According to DFT (PBE), CoRu2Si6 (Immm) has a DOS near EF (about ±0.2 eV) of 0.340 states/eV per atom.
At the PW91 level, Gd2CuO4 (I4/mmm) (remark: doubtful) shows a DOS near EF (about ±0.2 eV) of 0.105 states/eV per atom and a spin polarisation of the electronic states near the Fermi level of 9.65 %.
At the DFT (r2SCAN) level, C15 ZrMo₂ (uniaxial [110] strain of +0.8%) shows a DOS near EF (about ±0.2 eV) of 0.513 states/eV per atom, an E_strain of 0.619 meV/atom and a uniaxial normal stress (compression negative) of 1.394 GPa.
At the rev-vdW-DF2 level, Hf2VWSi4 (Pmmm) shows a DOS near EF (about ±0.2 eV) of 0.680 states/eV per atom.
At the DFT (LDA) level, PtNiGeSi (Pmn2₁) (+2.4% biaxial (100) strain at constant perpendicular cell length) (remark: doubtful: the k-mesh, or the interpolation on it, may be too coarse) shows a DOS near EF (about ±0.2 eV) of 0.309 states/eV per atom.
At the optB88-vdW level, ZrNbO₄ (P4̄m2) (remark: doubtful: the cell isn't fully relaxed) shows a DOS near EF (about ±0.2 eV) of 0.669 states/eV per atom.
According to DFT (PBE), AgCd2FeTe4 (Cm) (+1% biaxial strain in the (001) plane) has a DOS near EF (about ±0.2 eV) of 0.565 states/eV per atom, a spin polarisation of the electronic states near the Fermi level of -32.51 %, a largest single-site spin moment (m_max) of 3.245 Bohr magnetons, an E_strain of 0.772 meV/atom and a mean in-plane normal stress in the tension-positive convention of 0.429 GPa.
At the PBE+rVV10L level, TiRu₃Al₆ (Amm2) shows a DOS near EF (about ±0.2 eV) of 0.420 states/eV per atom.
According to DFT (PBEsol), Pa (I4/mmm) has a DOS near EF (about ±0.2 eV) of 2.433 states/eV per atom and a Fermi-surface average of vF of 4.633 10⁵ m/s.
At the vdW-DF-cx level, Sr₂RuSnO₆ (P4/mmm) (P = 8 GPa) (remark: not the ground state) shows a DOS near EF (about ±0.2 eV) of 0.421 states/eV per atom.
According to DFT (LDA), NbSnS₂Se₂ (P2/m) has a DOS near EF (about ±0.2 eV) of 0.461 states/eV per atom.
At the PBEsol+SOC level, Li₂PdCd (Fm3̄m) shows a DOS near EF (about ±0.2 eV) of 0.315 states/eV per atom and a Fermi-surface average of vF of 9.021 10⁵ m/s.
At the DFT (PBEsol) level, PtCoNi6 (R-3m) shows a DOS near EF (about ±0.2 eV) of 1.576 states/eV per atom, a spin polarisation of the electronic states near the Fermi level of -63.78 % and a largest single-site spin moment (m_max) of 1.906 Bohr magnetons.
At the DFT (PBE) level, Ni shows a DOS near EF (about ±0.2 eV) of 1.694 states/eV per atom, a Fermi-surface average of vF of 2.796 10⁵ m/s, a spin polarisation of the electronic states near the Fermi level of -79.91 %, a GH of 94.54 GPa, a Hill-averaged Young's modulus of 244.3 GPa and an elastic modulus C12 of 156.7 GPa. When it is measured, the shear modulus is 77 GPa (annealed), the Young's modulus is 210 GPa (approximate) and the C12 is 147 GPa (single crystal, bulk value, ultrasonic).
At the DFT (PBEsol) level, eta-AuSn4 (Ccce) (+1.6% biaxial strain in the (010) plane) shows a DOS near EF (about ±0.2 eV) of 0.429 states/eV per atom and a mean in-plane normal stress in the tension-positive convention of 1.137 GPa.
At the DFT (PBE) level, Na₂CdPb (F4̄3m) shows a DOS near EF (about ±0.2 eV) of 0.187 states/eV per atom.
According to DFT (LDA), MoWO₅ (Amm2) has a DOS near EF (about ±0.2 eV) of 0.290 states/eV per atom.
According to r²SCAN+rVV10, Ge₂C₃ (R3m) ((0001) in-plane biaxial strain of -1.5%) has a DOS near EF (about ±0.2 eV) of 0.116 states/eV per atom, an E_strain of 7.055 meV/atom and a mean in-plane normal stress in the tension-positive convention of -6.712 GPa.
According to DFT (r2SCAN), NbCrCN (P3m1) (using the NbWCN cell parameters) (remark: doubtful) has a DOS near EF (about ±0.2 eV) of 0.170 states/eV per atom and a Fermi-surface average of vF of 2.396 10⁵ m/s.
At the DFT (PBEsol) level, HfZr (P-6m2) (+3% biaxial strain in the (0001) plane) shows a DOS near EF (about ±0.2 eV) of 0.879 states/eV per atom, an E_strain of 21.21 meV/atom and a mean in-plane normal stress in the tension-positive convention of 4.977 GPa.
According to DFT (PBE), Zr₃Zn (Pmm2) has a DOS near EF (about ±0.2 eV) of 1.077 states/eV per atom.
According to AM05, B2 RuAl (Pm3̄m) has a DOS near EF (about ±0.2 eV) of 0.774 states/eV per atom and a Fermi-surface average of vF of 5.698 10⁵ m/s.
At the DFT (PBE) level, Co₂PtIrSi₄ (Pm) shows a DOS near EF (about ±0.2 eV) of 0.260 states/eV per atom.
According to DFT (r2SCAN), TaNb₂N₃ (Cm) has a DOS near EF (about ±0.2 eV) of 0.054 states/eV per atom.
According to DFT (PBE), LaAgV₂O₆ (P4/mmm) has a DOS near EF (about ±0.2 eV) of 0.300 states/eV per atom and a largest single-site spin moment (m_max) of 0.893 Bohr magnetons.
At the PBE+D3(BJ) level, LuLaTe6 (Amm2) shows a DOS near EF (about ±0.2 eV) of 0.245 states/eV per atom.
At the DFT (PBEsol) level, Ga₂CO (P6̄m2) shows a DOS near EF (about ±0.2 eV) of 0.097 states/eV per atom, a GH of 67.59 GPa, a Hill-averaged Young's modulus of 177.0 GPa, an elastic modulus C11 of 237.4 GPa, an elastic modulus C12 of 154.9 GPa and an elastic modulus C13 of 94.36 GPa.
According to DFT (LDA), Ca₂TiMoO₆ (Fm3̄m) has a DOS near EF (about ±0.2 eV) of 0.323 states/eV per atom.
At the DFT (PBEsol) level, TiAl₃O₆ (R3) ((0001) in-plane biaxial strain of +2.25%) shows a DOS near EF (about ±0.2 eV) of 0.515 states/eV per atom, a spin polarisation of the electronic states near the Fermi level of 100 %, a largest single-site spin moment (m_max) of 0.773 Bohr magnetons, an E_strain of 13.47 meV/atom and a mean in-plane normal stress in the tension-positive convention of 10.44 GPa.
At the DFT (PBE) level, WTaS₄ (P6̄m2) shows a DOS near EF (about ±0.2 eV) of 0.390 states/eV per atom.
At the DFT (PBE) level, MnAgP (P6̄2m) (remark: not the ground state) shows a DOS near EF (about ±0.2 eV) of 0.823 states/eV per atom, a spin polarisation of the electronic states near the Fermi level of -29.29 % and a largest single-site spin moment (m_max) of 3.916 Bohr magnetons.
According to DFT (PBE), MnCoNi₆ (R3̄m) has a DOS near EF (about ±0.2 eV) of 1.292 states/eV per atom, a spin polarisation of the electronic states near the Fermi level of -48.92 % and a largest single-site spin moment (m_max) of 3.258 Bohr magnetons.